Computed values

triclinic Sc13In2 in P-1, triclinic / DFT (r2SCAN) / ρλ along the worst axis: 52.3 ×10⁻¹⁶ Ω m² / spin polarisation of the current: -9 %
orthorhombic CuNiPtS4 in Imma, orthorhombic / DFT (r2SCAN) / ρλ along the worst axis: 62.9 ×10⁻¹⁶ Ω m² / spin polarisation of the current: 100 %
La11Cu4Si6 in C2/m / DFT (r2SCAN) / ρλ along the worst axis: 134 ×10⁻¹⁶ Ω m² / spin polarisation of the current: 28 %
orthorhombic Y5Mg4Pt2 in Pbam, orthorhombic / DFT (r2SCAN) / ρλ along the worst axis: 32.7 ×10⁻¹⁶ Ω m²